According to r2SCAN+rVV10, the reaction Si-H + HBr → Si-Br + H2 of one molecule with one Si-H bond in hydrogenated a-SiCN containing 39 atom % H (Si36N22C28H54 supercell) (one representative 1.49 Å bond, attacked Si coordinated by 2 H and 2 C, leaving H by 1 Si) (remark: the glass is a bond-switching model) has a ΔZPE of the pre-reaction complex (vs. free molecule + bare glass) of 0.03 eV, a zero-point energy correction to the transition-state energy relative to the free gas and the empty glass of 0.01 eV and a zero-point energy correction to the energy of reaction (from the gas-phase molecule and the empty glass, with the by-product released as free gas) of -0.09 eV.

At the r2SCAN+rVV10 level, the reaction Si-O + H2O → Si-OH + H-O of one molecule with one Si-O bond in HfSiO4 in the amorphous state (one bond chosen for product stability, 1.68 Å long, coordination 4 O at the attacked Si and 2 Si at the leaving O, angle at that O 130°) (remark: a learned potential made the glass; other bonds change too) shows a ΔZPE of the pre-reaction complex (vs. free molecule + bare glass) of 0.12 eV, a zero-point energy correction to the transition-state energy relative to the free gas and the empty glass of 0.00 eV and a ΔE_ZPE for the reaction (starting from the free gas and the empty glass) of 0.13 eV.

According to r2SCAN+rVV10, the reaction Si-C + H2O → Si-OH + H-C of one molecule with one Si-C bond in hydrogenated amorphous silicon carbide (SiC:H) with 42% H (modelled as Si40C44H60) (at one 1.92 Å bond picked for a low transition state, with the attacked Si bonded to 1 H and 3 C, and the leaving C to 4 Si at angles of 82°, 110° and 130° to the bond) (remark: the glass is a bond-switching model) has a ΔZPE of the pre-reaction complex (vs. free molecule + bare glass) of 0.06 eV and a ΔE_ZPE for the reaction (starting from the free gas and the empty glass) of 0.10 eV.

According to r2SCAN+rVV10, the reaction Si-O + HF → Si-F + H-O of one molecule with one Si-O bond in amorphous SiO2 (densified) (one typical bond, r = 1.63 Å, θ(Si–O–Si) = 131°, nearest neighbors of attacked Si: 4 O, of leaving O: 2 Si) (remark: the glass is a bond-switching model) has a ΔZPE of the pre-reaction complex (vs. free molecule + bare glass) of 0.08 eV and a ΔE_ZPE for the reaction (starting from the free gas and the empty glass) of 0.10 eV.

At the r2SCAN+rVV10 level, the reaction Si-O + NH3 → Si-NH2 + H-O of one molecule with one Si-O bond in amorphous SiO2 containing one OH for every six silicon atoms (simulated as Si36O75H6) (one scissile bond of 1.63 Å selected for a low-lying transition state, with 4 O around the target Si and 2 Si around the leaving O, whose other bond is at 138° to it) (remark: the glass is a bond-switching model) shows a ΔZPE of the pre-reaction complex (vs. free molecule + bare glass) of 0.13 eV and a ΔE_ZPE for the reaction (starting from the free gas and the empty glass) of 0.08 eV.

At the r2SCAN+rVV10 level, the reaction Si-CH3 + HF → Si-F + CH4 of one molecule with one Si-CH3 bond in organosilicate glass (SiCOH) with two methyl groups to three Si (modelled as Si27C18O45H54) (at one 1.83 Å bond picked for a low transition state, with the attacked Si bonded to 3 O and 1 C, and the leaving C to 3 H and 1 Si at angles of 110°, 111° and 113° to the bond) (remark: the glass is a bond-switching model) shows a ΔZPE of the pre-reaction complex (vs. free molecule + bare glass) of 0.08 eV, a zero-point energy correction to the transition-state energy relative to the free gas and the empty glass of -0.03 eV and a zero-point energy correction to the energy of reaction (from the gas-phase molecule and the empty glass, with the by-product released as free gas) of 0.04 eV.

At the r2SCAN+rVV10 level, the reaction Si-O + NH3 → Si-NH2 + H-O of one molecule with one Si-O bond in borophosphosilicate glass (BPSG) with 3 B and 2 P atoms per 14 Si atoms (Si28B6P4O75 cell) (r(Si–O) = 1.63 Å, θ(Si–O–P) = 151°, one bond selected for low ETS, attacked Si CN = 4 (O), leaving O CN = 1 (P) + 1 (Si)) (remark: the glass is a bond-switching model) shows a ΔZPE of the pre-reaction complex (vs. free molecule + bare glass) of 0.14 eV and a ΔE_ZPE for the reaction (starting from the free gas and the empty glass) of 0.06 eV.

At the r2SCAN+rVV10 level, the reaction Si-O + H2O → Si-OH + H-O of one molecule with one Si-O bond in CaMgSi2O6 in the amorphous state (attack on Si with 4 O ligands, at one bond of length 1.61 Å selected for a low TS, leaving O attached to 1 Si and 3 Ca at 94°, 105° and 136° relative to the bond) (remark: a learned potential made the glass; other bonds change too) shows a ΔZPE of the pre-reaction complex (vs. free molecule + bare glass) of 0.10 eV.

According to r2SCAN+rVV10, the reaction Si-N + NH3 → Si-NH2 + H-N of one molecule with one Si-N bond in hydrogenated a-SiCN containing 21 atom % H (Si46N32C26H28 supercell) (attack on one representative Si center with 1 H, 2 N and 1 C neighbors, breaking its 1.73 Å bond to the N that bridges 3 Si at 123° and 126° to that bond) (remark: the glass is a bond-switching model; other bonds change too; this glass's gap and easiest reactions may be those of defects) has a ΔZPE of the pre-reaction complex (vs. free molecule + bare glass) of 0.19 eV.

At the r2SCAN+rVV10 level, the reaction Si-O + HF → Si-F + H-O of one molecule with one Si-O bond in carbon-doped oxide (SiCOH) with one CH3 for every three Si (amorphous Si30C10O55H30 model) (one 1.63 Å bond chosen for a low-energy final state, first coordination shell 3 O + 1 C around the attacked Si and 2 Si around the leaving O, whose bond angle is 151°) (remark: the glass is a bond-switching model) shows a ΔZPE of the pre-reaction complex (vs. free molecule + bare glass) of 0.09 eV, a zero-point energy correction to the transition-state energy relative to the free gas and the empty glass of 0.00 eV and a ΔE_ZPE for the reaction (starting from the free gas and the empty glass) of 0.10 eV.

At the r2SCAN+rVV10 level, the reaction Zr-O + H2 → Zr-H + H-O of one molecule with one Zr-O bond in ZrO2 in the amorphous state (single typical site: bond length 2.13 Å, Zr under attack with 6 O neighbors, departing O with 3 Zr neighbors and angles to the bond of 110° and 143°) (remark: a learned potential made the glass; other bonds change too) shows a ΔZPE of the pre-reaction complex (vs. free molecule + bare glass) of 0.22 eV.

At the r2SCAN+rVV10 level, the reaction Si-O + H2 → Si-H + H-O of one molecule with one Si-O bond in amorphous SiOCN with 11% H (modelled as Si40O40N18C10H14) (at one 1.66 Å bond picked for a low product, with the attacked Si bonded to 2 O, 1 N and 1 C, and the leaving O to 2 Si at an angle of 172° to the bond) (remark: the glass is a bond-switching model) shows a ΔZPE of the pre-reaction complex (vs. free molecule + bare glass) of 0.11 eV, a zero-point energy correction to the transition-state energy relative to the free gas and the empty glass of 0.12 eV and a ΔE_ZPE for the reaction (starting from the free gas and the empty glass) of 0.26 eV.

According to r2SCAN+rVV10, the reaction Ta-O + NH3 → Ta-NH2 + H-O of one molecule with one Ta-O bond in Ta2O5 in the amorphous state (one scissile bond of 2.04 Å selected for a low-lying transition state, with 6 O around the target Ta and 2 Ta around the leaving O, whose other bond is at 110° to it) (remark: a learned potential made the glass; other bonds change too) has a ΔZPE of the pre-reaction complex (vs. free molecule + bare glass) of 0.16 eV.

At the r2SCAN+rVV10 level, the reaction Si-H + H2 → Si-H + H2 of one molecule with one Si-H bond in hydrogenated amorphous silicon, with 10% H (modelled as H12Si108) (at one 1.5 Å bond picked as typical, with the attacked Si bonded to H at 1.50, Si at 2.38, Si at 2.39 and Si at 2.41 Å, and the leaving H to 1 Si) (remark: a learned potential made the glass; some cells of the glass have a lower form) shows a ΔZPE of the pre-reaction complex (vs. free molecule + bare glass) of 0.09 eV.

According to r2SCAN+rVV10, the reaction Si-H + H2O → Si-OH + H2 of one molecule with one Si-H bond in a-SiN:H with 20 at.% H (Si44N62H26 model) (cleavage of one 1.48 Å bond chosen for a low-lying transition state, between an attacked Si bonded to 1 H and 3 N and a leaving H bonded to 1 Si) (remark: the glass is a bond-switching model) has a ΔZPE of the pre-reaction complex (vs. free molecule + bare glass) of 0.08 eV and a zero-point energy correction to the energy of reaction (from the gas-phase molecule and the empty glass, with the by-product released as free gas) of -0.14 eV.

At the r2SCAN+rVV10 level, the reaction Si-N + HF → Si-F + H-N of one molecule with one Si-N bond in hydrogenated silicon-rich silicon nitride (SRN, a-SiN:H, H atomic fraction 13%) represented by Si52N56H16 (one typical 1.75 Å Si–N bond, bonded neighbours: 1 H and 3 N for the target Si, 3 Si for the outgoing N, whose back-bonds lie at 108° and 125° to the bond) (remark: the glass is a bond-switching model) shows a ΔZPE of the pre-reaction complex (vs. free molecule + bare glass) of 0.07 eV.